DFT results

According to vdW-DF3-opt2, In2Al5P3Bi4 [R3m] (remark: doubtful: it includes the strain energy of another functional's geometry) has a ΔEf of -0.06 eV per atom.